Simulation summary

RPBE//rev-vdW-DF2 gives TaSi2(s) formation via TaF5(g) + 13/2 SiH2I2(g) → TaSi2(s) + 5/4 SiF4(g) + 13/4 SiI4(g) + 13/2 H2(g) (remark: this method missed its lab check, putting depositions too far uphill) an electronic energy of reaction of -1.46 eV, a reaction free energy at 200 °C with each gas at 1 bar of -2.58 eV, a reaction free energy at 300 °C with each gas at 1 bar of -2.78 eV and a reaction free energy at 400 °C with each gas at 1 bar of -3.00 eV. a collision-limit estimate on r2SCAN-D4//PBE0-D3(BJ) predicts that the gas-phase reaction MgF2 → MgF + F (remark: not checked against measurements) has a log10 k∞ (s⁻¹), upper bound, 200 °C of -45.6, a log10 k∞ (s⁻¹), upper bound, 300 °C of -34.7 and a log10 k∞ (s⁻¹), upper bound, 400 °C of -27.0. r2SCAN ΔSCF on HSE06 geometries predicts that a Ga atom (bonded to 3 O at 1.80 to 1.87 Å and 1 F at 1.91 Å; bonded to the added F; 0.4 Å into the amorphous InGaZn4O7 from the interface) at an O vacancy with added F (charge +1; 0.3 Å into the amorphous InGaZn4O7 from the interface) in a stack of a-HfO2/a-InGaZn4O7 stack (remark: atoms' shifts narrowly missed their lab check; one small model of the interface) has a Ga 2p core-electron binding energy shift (ΔCEBE), zeroed at the interior average of the amorphous InGaZn4O7 film without the defect of 0.45 eV. r2SCAN+rVV10 gives the reaction MoOF3* + H2 → MoHOF2* + HF on methylated a-SiO2 (SiOCH model, 2.8 Si-CH3/nm², 1.4 OH/nm²) after the reaction O-H* + MoOF4 → O-MoOF3* + HF (simulation cell cross-section 1.45 nm²) (remark: one patch of a glass that a learned potential made; the reference surface relaxed to a lower form; the slab may have a lower form) a Bader partial charge on the reacting Mo atom in the transition-state structure of 2.88 e and a Bader partial charge on the reacting F atom in the transition-state structure of -0.70 e.